Calculated properties

## ZnInGaO4 [R3m], Y on Zn's site, ordered model, charge +1, no free-carrier scattering, 1e20 defects/cm³
HSE06 (partly with r²SCAN force constants) + T-matrix and Boltzmann transport results
remark: the same calculation in r2SCAN missed its lab check on dopants that give free carriers; the defect's scattering is probably a little low; the real, disordered material conducts heat much less well
300 K lattice thermal conductivity k⊥c: 23.3 W/mK
c-axis lattice thermal conductivity κL at 300 K: 17.1 W/mK